r²SCAN gives CoFeSi [P3m1] (+2% biaxial strain in the (11-20) plane) a theoretical energy gap of 0.00 eV.
r²SCAN predicts that ordered AgInS1.5Te0.25Se0.25 [P1] has a theoretical energy gap of 0.69 eV.